Simulation summary

Crystal  Space group  Method  Volume [Å³ per atom]
FeS4V4  I4/m  PET-OMat-S (machine-learned potential)  14